Calculated properties

Si on Zr's site in a stack of amorphous ZrO2 between TiN(001) electrodes with 5.2 more O per nm², 2.5 Å from the electrode's outer plane at interface 1, at a site bonded to 1 N + 6 O, 8.6×10¹³ per cm² | HSE (remark: one site in one model; includes a wider rearrangement of the stack; only its sign was checked against measurements) | electron Schottky barrier shift (positive if the effective work function rises): -0.02 eV
Ti site occupied by La in a stack of amorphous HfO2 between two TiN(001) contacts with an extra 5.2 O per nm², interface #1, 1.2 Å from the electrode's outermost atomic layer, first shell of 5 N and 1 O, 8.6×10¹³/cm² | r²SCAN (remark: one site in one model; includes a wider rearrangement of the stack; only its sign was checked against measurements) | electron Schottky barrier shift (positive if the effective work function rises): 0.13 eV
H replacing O in the TiN(001) / a-Ta2O5 / TiN(001) stack with 5.2 O atoms per nm² in excess, interface #1, 2.3 Å from the electrode's outermost atomic layer, first shell of 1 Ta and 1 Ti, 8.6×10¹³/cm² | GGA-PBEsol (remark: one site in one model; the defect moves or rebonds away from this site; includes a wider rearrangement of the stack; only its sign was checked against measurements) | electron Schottky barrier shift (positive if the effective work function rises): -0.10 eV
interstitial O in a stack of amorphous Al2O3 between TiN(001) electrodes, 2.1 Å inside the electrode from interface 1, 8.6×10¹³ per cm² | HSE (remark: one site in one model; the defect moves or rebonds away from this site; includes a wider rearrangement of the stack; only its sign was checked against measurements) | electron Schottky barrier shift (positive if the effective work function rises): -0.03 eV